When a Cl atom (bonded to Al of the surface) of reacted SiCl4 (split into Cl3Si (on Al and O) and Cl (on Al)) on bare α-Al2O3(0001) (coverage 0.73 per nm²) is calculated with HSE06 ΔSCF on r2SCAN+rVV10 geometries (remark: its lab check passed, but had no case like this; other products may be lower), the Cl 2p3/2 core-level binding energy (CLBE, from the surface's pre-adsorption vacuum level, aligned to one measured peak) is 202.82 eV.
We ran PBE0-D4//rev-vdW-DF2 on the sublimation Al2(C4H10NO)2(Me)4(s) → Al2(C4H10NO)2(Me)4(g) (C4H10NO has SMILES CNCCC[O-]) (molecular solid, P21/c, 2 f.u. per primitive cell) (remark: the same calculation in rev-vdW-DF2 missed its lab check on differences between like compounds) and found that its static sublimation energy without vibrational contributions is 119.3 kJ mol⁻¹, its subl. enthalpy (298 K) is 113.7 kJ mol⁻¹ and its dispersion component (D4) of the static energy of sublimation is 110.8 kJ mol⁻¹.
When a C atom (bonded to H, C and S; one of 2 alike) of intact adsorbed thiophene on pristine copper (111) substrate (adsorbed at an areal density of 1.14/nm²) is calculated with PBEsol ΔSCF on r2SCAN+rVV10 geometries (remark: not checked against measurements), the core-level C 1s binding-energy shift (relative to C bonded to H, C and S in gaseous thiophene, after adding the adsorbate-free surface's work function) is -1.09 eV.
We ran GGA-PBEsol on chlorine replacing oxygen adjacent to a vacancy on the oxygen sublattice in monoclinic zirconia (ground-state configuration along the migration path) (remark: a rival form or path lies close; not checked against measurements) and found that its lowest principal elastic dipole moment at charge +1 and E$_F$ = E$_v$ (positive sign: defect expands the lattice) is -3.8 eV, its middle principal elastic dipole moment at charge +1, Fermi level at VBM (sign convention: positive expands the crystal) is 3.5 eV and its largest principal elastic dipole component, q = +1, Fermi level referenced to and set at the VBM (positive sign for lattice dilation) is 14.5 eV.
We ran RPBE + defect scattering theory on interstitial O in Ni5Al3 (space group Cmmm) (with the a axis shorter than b) (remark: not checked against measurements) and found that its Tr(Δρ$_0$)/(3c) (c → 0) is 22.3 μΩ cm per at.%.
When the reaction F(g) → F(surface) on F-covered W(110) at a coverage of 3.5 F atoms/nm², starting from the clean surface (simulation cell with a 0.85 nm² cross-section parallel to the surface) is calculated with rev-vdW-DF2//r2SCAN+rVV10 (remark: r2SCAN+rVV10 missed its lab check), the average reaction energy from zero to this coverage is -5.10 eV.
When the reaction Al-N + HBr → Al-Br + H-N of one molecule with one Al-N bond in amorphous AlN (lowest found in a search over such bonds) is calculated with r2SCAN on r2SCAN+rVV10 geometries (remark: the same calculation in r2SCAN+rVV10 missed its lab check on reaction energies; a learned potential made the glass; the search is unsure in glasses with a metal; the attacked bond doesn't fully break), the ΔE$_r$ with respect to the isolated gas molecule and the empty glass host (exothermic if < 0) is -0.39 eV.
When the gas-phase reaction SnH3(OEt) → SnH2 + EtOH is calculated with PBE0-D3(BJ) (remark: not checked against measurements), the one-step enthalpic barrier at 298 K is 183.9 kJ mol⁻¹ and the entropy change from reactants to transition state at 298 K and 1 bar, one step is 2 J/(mol K).
We ran PBE0-D3(BJ)//ωB97X-D3(BJ) on TaF$_5$⁻ formation through loss of neutral AsH$_3$ in DEA to gaseous TaF$_5$(AsH$_3$) (remark: not checked against measurements) and found that its thermodynamic threshold (T = 0 K) is -0.66 eV.
When Cl in place of one Ru atom 0.8 Å below the stepped Ru(10-15) surface (Cl relaxes off the site) is calculated with rev-vdW-DF2 (remark: metastable, as the impurity lies lower away from the site), the Cl height above the topmost atoms of the clean surface is 0.74 Å, the off-centre displacement of the chlorine atom is 2.37 Å, the distance between Cl and the closest Ru atom is 2.41 Å, the AIM atomic charge q_Cl is -0.47 e and the max. host atom displacement is 0.08 Å.
When the band of the Hf-Cl stretch of Cl bonded to Hf (mixed with the motion of the slab's own bonds; the lower in wavenumber of 2 such; one mode per cell) at the reacting site after the step N-H* + HfCl4 → N-HfCl3* + HCl on NH$_2$/H-terminated Si(100)-(2×1) (one of each per dimer, all NH$_2$ on the same side of the dimer row) (cell covering 1.2 square nanometres) is calculated with GGA-PBEsol (remark: the product may have lower forms), the avg. bond length (stretching bonds) is 2.403 Å.
When ScSn$_2$ (space group I4$_1$/amd, no. 141) (r2SCAN-relaxed structure) is calculated with r2SCAN + Boltzmann transport with a constant mean free path (remark: this method missed its lab check; so anisotropic that a polycrystal's value can lie far from the mean), the low-field Hall coefficient R$_0$ for H ∥ a at T = 295 K is -2.16 ×10⁻¹⁰ m³/C, the 295 K low-field ordinary Hall coefficient (B along c, electrons negative, holes positive) is -0.713 ×10⁻¹⁰ m³/C and the ordinary R$_H$ at 295 K (low-field limit, directional average, negative if electron-like) is -1.68 ×10⁻¹⁰ m³/C.
When MoBr$_2$* + H* → MoBr* + HBr* on the Mo/N-terminated β-Mo$_2$N(001) surface is calculated with harmonic transition-state theory on optB88-vdW//rev-vdW-DF2 (remark: the same calculation in rev-vdW-DF2 missed its lab check on barriers; the program warned about an electronic state; only an estimate, as no saddle converged), the log10 of the forward rate constant in site⁻¹ s⁻¹ at 200 °C and unit coverages is -13.9, the log10 of the forward rate constant in site⁻¹ s⁻¹ at 300 °C and unit coverages is -9.3, the log10 of the forward rate constant in site⁻¹ s⁻¹ at 400 °C and unit coverages is -6.0 and the 300 °C reverse rate constant per site at unit coverages, log10(k/s⁻¹) is 10.2.
When fluorine replacing oxygen adjacent to an interstitial hydrogen atom in anatase (titanium dioxide) (charge +2, atom: F with 3 Ti at 2.07 to 2.22 Å and 2 O at 2.48 Å, part of the defect) is calculated with r2SCAN ΔSCF (remark: such values missed their lab check, which had only other elements), the F 1s XPS chemical shift vs. F on the O site (q = +1) is 0.02 eV, the initial-state contribution to the F 1s core-level shift relative to substitutional F on the O site in charge state +1 is 0.03 eV and the F 1s XPS shift due to final-state effects (referenced to fluorine substituting for oxygen in the +1 charge state) is -0.01 eV.
We ran GGA-PBEsol on polar orthorhombic (Pca21) ZrO$_2$ with 12.5% Ce on the cation sites, the dopants clustered on neighbouring sites (Zr$_{28}$Ce$_4$O$_{64}$ simulation cell under stress-free conditions, homogeneous 180° switching with the roles of the ferroelectric and spacer layers reversed) (remark: the same calculation in r2SCAN+rVV10 missed its lab check; real films switch at far lower fields) and found that its intrinsic E$_c$ from the steepest slope of the path (forward) is 6.4 MV/cm and its intrinsic E$_c$ from the steepest slope of the path (backward) is 4.1 MV/cm.
We ran r2SCAN ΔSCF on r2SCAN+rVV10 geometries on a surface Hf atom (bonded to 4 F and 4 O; 2.3 Å below the adsorbate-free surface's top heavy atom) beside intact adsorbed MeOH on F-terminated m-HfO$_2$(-111) (18.3 F nm⁻²) (adsorbed at an areal density of 0.76/nm²) (remark: its lab check passed, but had no case like this; the surface is metastable, as it has a lower form; a bond of the surface opens; less sure for a transition metal in a compound) and found that its Hf 4f7/2 relative binding energy (substrate line set to zero) is 1.08 eV, its Hf 4f7/2 initial-state shift vs. the substrate line is 0.77 eV and its Hf 4f7/2 core-level shift from the substrate line (final-state part only) is 0.31 eV.